First-principles data

Compound & Symmetry & Case & Functional & ΔH$_f$ [eV per atom] \\
\hline
MgHf$_{12}$N$_6$S$_{12}$ & C2/m & spin-unpolarized & r²SCAN & -1.81 \\